Simulation summary

Task: estimate the HSE06 result for triclinic CuMnBr6 (P-1, no. 2).
Answer: calculated band gap 0.25 eV

Q: What does HSE06 give for monoclinic aluminum tantalate (C2/m, no. 12)?
A: The calculated band gap is 5.78 eV.

Q: What does HSE06 give for monoclinic BaSiP2 (C2/c, no. 15)?
A: The calculated band gap is 1.43 eV.

Q: What does HSE06 give for orthorhombic Pb6O(BO3)3F (Pbcm, no. 57)?
A: The calculated band gap is 3.85 eV.

Task: estimate the HSE06 result for SbICl6 (P-1).
Answer: calculated band gap 2.27 eV

Task: estimate the HSE06 result for Cs3Bi2F9 (P321).
Answer: calculated band gap 5.84 eV

Q: What does r²SCAN give for La2Rh4ZnSn3 (P-4m2)?
A: The calculated band gap is 0.00 eV.

Task: estimate the r²SCAN result for LaMg2Si2 (P4/mmm).
Answer: calculated band gap 0.00 eV